Simulation summary

r2SCAN+rVV10 predicts that SrSn3Te4 [#123] has a distance to the next valence band of 0.30 eV.
r2SCAN+rVV10 predicts that NaLiBa2Br6 [#14] has a distance to the next valence band of 0.00 eV.
r2SCAN+rVV10 predicts that CsKTiS3 [#15] has a distance to the next valence band of 0.20 eV.
DFT (r2SCAN) gives Li6Po2Se [I4/mmm] a distance to the next valence band of 0.00 eV.
DFT (r2SCAN) predicts that LiTaSeS [#186] has a distance to the next valence band of 0.63 eV.
r2SCAN+rVV10 predicts that C6H21BN3P [#9] has a distance to the next valence band of 0.00 eV.
r2SCAN+rVV10 predicts that Rb2Ag2TiSe4 [#21] has a distance to the next valence band of 0.30 eV.
DFT (r2SCAN) predicts that BaSm2Sc2O7 [P42/mnm] has a distance to the next valence band of 0.00 eV.
r2SCAN+rVV10 predicts that SrTmInBr6 [#163] has a distance to the next valence band of 0.45 eV.
r2SCAN+rVV10 predicts that CsSi3As3 [#55] has a distance to the next valence band of 0.00 eV.
DFT (r2SCAN) predicts that Na3Lu(CO3)3 [#40] has a distance to the next valence band of 0.16 eV.
DFT (r2SCAN) gives BaI2·2H2O [#15] a distance to the next valence band of 0.12 eV.